According to PBE0-D3(BJ)//ωB97X-D3(BJ), gaseous Ni(CH3S)Cp (remark: the singlet is spin-contaminated, so the true gap may be twice this) has an energy of the singlet relative to the triplet of 36.9 kJ/mol.

According to ωB97M-V//ωB97X-D3(BJ), gaseous Ni(Me-amd)Cl (Me-amd: N,N'-dimethylacetamidinate) (remark: the singlet is spin-contaminated, so the true gap may be twice this) has an energy of the singlet relative to the triplet of 37.9 kJ/mol.

At the r2SCAN-D4//ωB97X-D3(BJ) level, gaseous RhH(OH)Cl3 (remark: a species has a lower, rearranged form) shows an energy of the singlet relative to the triplet of 30.5 kJ/mol.